DFT results

When the H–vacancy complex (H_i–v_Ge) in alpha-quartz GeO2 (charge 0, spin 1/2, about C1 symmetry, nucleus: O with 2 Ge at 1.74 to 1.75 Å, 2.9 Å from the atom with the most spin) is calculated with HSE06 hybrid DFT, the p-projected spin magnetization within the atom's PAW sphere is 0.011 electrons.
When an In atom (bonded to 6 O; 3.62 Å from the defect) at an O vacancy with one H 2.2 Å away (charge -1; as H on metal; the missing O was bonded to 1 In and 2 Ga; the metals nearest to the vacant site are Ga at 1.0 Å, Ga at 1.8 Å, In at 2.7 Å, In at 3.0 Å and Zn at 3.4 Å) in amorphous InGaZnO_x (In/Ga/Zn molar ratio 2/1/1) is calculated with r2SCAN meta-GGA (remark: such values missed their lab check, which had only other elements; a learned potential made the glass; metals trap two of the electrons, and in HSE06 such forms are almost never as stable as charge +1), the ¹¹⁵In nuclear quadrupole coupling constant (C_Q) is -194 MHz and the asymmetry parameter η of the electric field gradient tensor is 0.42.
We ran LAK on r2SCAN geometries on a Ga atom (neighbours O at 1.89, 1.93, 2.02 and 2.06 Å; H at 1.60 Å; nearest metal In at 3.05 Å; 1.6 Å from the defect) at an O vacancy holding one H (charge +1; as H on metal; the missing O was bonded to 2 Ga; nearest metals Ga at 1.8 Å, Ga at 2.4 Å, Zn at 2.7 Å, Ga at 2.9 Å and Zn at 3.0 Å) in amorphous InGaZnO_x (In/Ga/Zn molar ratio 1/4/1) (remark: such values missed their lab check; a learned potential made the glass) and found that its ⁷¹Ga C_Q is -19.2 MHz and its asymmetry parameter η of the electric field gradient tensor is 0.37.
We ran r2SCAN molecular dynamics on the recoil ejection of GeF from the surface of (100) germanium substrate, originally bare with buckled dimers in a p(2×2) pattern, that has taken up 12.5 × 10¹⁴ F atoms cm⁻² (outward-normal kick to the whole GeF group, 2 Ge-Ge and 2 Ge-F bonds to the surface, Ge 1.73 Å below the highest atom, 1.28 nm² cell, 0 K, one trajectory, 5.754 eV recoil) and found that its ΔE_pot(t = 147.75 fs) is 3.60 eV and its ΔE_pot(t = 177.17 fs) is 3.92 eV.
We ran DFT (PBEsol) on Cd-doped wurtzite ZnO with Cd on 8.33% of cation sites ((0001) film, in-plane biaxial strain -3%, a single quasi-random Zn44Cd4O48 configuration) (remark: not checked against measurements; the gap is narrow, which makes responses unsure) and found that its static dielectric tensor component ε_11 = ε_22 at constant strain (3 ∥ c) is 10.31 and its ε_33^S (static) is 10.83.
When the reaction CH3OH* → CH3* + OH* on Rh(111) precovered with 1.3 hfac per nm² (1.57 nm² cell, hfac: hexafluoroacetylacetonate) is calculated with r2SCAN+rVV10//rev-vdW-DF2 (remark: the same calculation in rev-vdW-DF2 missed its lab check on clean surfaces' barriers; the barrier may be too high, as the path starts above the reactants' lowest state; the slab's lower magnetic state isn't used; the clean surface's cell may differ in width), the change in transition-state energy from the clean surface, with both energies relative to the gas is -0.17 eV.
When Si–N bond scission by aqueous HF/HCl in the SiN_x model cluster Si(NH2)(OH)2-NHSiH3 (reactants plus 3 explicit H2O, preformed etchant complex conc. 1 M, associative mechanism) is calculated with ωB97M-V/C-PCM//B3LYP-D4 (remark: this method missed its lab check; the change with temperature is unreliable; probably overstates the barrier, as another protonated group would leave first; rough, as its top isn't a saddle; ωB97M-V's Si-N barriers are far below those from measured etch rates), the log10 of the per-bond transition state theory rate in s⁻¹ at 80 °C with 1 M preformed etchant complex is 9.7.
When CH3CH(CH2)CH3 ligand loss from adsorbed Al(CH3CH(CH2)CH3)3, Al(CH3CH(CH2)CH3)3* → Al(CH3CH(CH2)CH3)2* + CH3CH(CH2)CH3*, on the Al-terminated Ni2Al3(10-11) surface is calculated with rev-vdW-DF2 (remark: this method puts whole depositions too far uphill), the surface reaction energy ΔE, each adsorbate in its own cell is -0.86 eV.